Computed values

r²SCAN run on Na3Sc2InS6 (space group C2/m) finished: effective mass of holes in the a direction = 0.82 mₑ, hole effective mass along b = 0.83 mₑ, effective mass of holes along c* = 6.2 mₑ